First-principles data

Calculations on tetragonal TaMnAl₆ intermetallic [No. 123] with r2SCAN meta-GGA yield a bulk modulus of 123 GPa.

With r2SCAN meta-GGA, we obtain for tetragonal barium scandium hafnium oxide Ba₄Sc₂Hf₂O₁₁ [No. 123] a bulk modulus of 138 GPa.

Calculations on Heusler Pd₂TiAl [No. 225] with r2SCAN meta-GGA yield a bulk modulus of 172 GPa.

With r2SCAN+rVV10, we obtain for tetragonal Ag₂ZnBe₃Al₂Te₈ [No. 81] a bulk modulus of 55 GPa.

With r2SCAN meta-GGA, we obtain for orthorhombic LiHf₃NiPd₂AlSn₂ [No. 44] a bulk modulus of 132 GPa.

Calculations on rhombohedral potassium lithium thorium telluride K₂Li₆ThTe₆ [No. 148] with r2SCAN+rVV10 yield a bulk modulus of 28 GPa.

Calculations on tetragonal calcium hafnium nitride CaHfN₂ [No. 129] with r2SCAN meta-GGA yield a bulk modulus of 126 GPa.

With r2SCAN+rVV10, we obtain for orthorhombic MgGeTa₂Mo₂O₁₂ [No. 65] a bulk modulus of 238 GPa.

Calculations on tetragonal ordered ScHf₀.₅Ti₀.₅Ir₂ [No. 123] with r2SCAN meta-GGA yield a bulk modulus of 194 GPa.

Calculations on tetragonal NaHf₂Ta₂Al₁₃Si [No. 129] with r2SCAN meta-GGA yield a bulk modulus of 99 GPa.

Calculations on NbV2S4 [P21/m] with r2SCAN meta-GGA yield a bulk modulus of 67 GPa.

With r2SCAN+rVV10, we obtain for monoclinic francium scandium oxide Fr₂Sc₄O₇ [No. 14] a bulk modulus of 87 GPa.

Calculations on monoclinic CaY₃CuAu₃Si₄ [No. 12] with r2SCAN meta-GGA yield a bulk modulus of 97 GPa.

With r2SCAN meta-GGA, we obtain for Mg2SnS4 [Pnma] a bulk modulus of 55 GPa.

With r2SCAN meta-GGA, we obtain for MgPtSc8Te8 [R-3] a bulk modulus of 56 GPa.

Calculations on monoclinic NH₄TlGe₂Cl₆ [No. 7] with r2SCAN+rVV10 yield a bulk modulus of 15 GPa.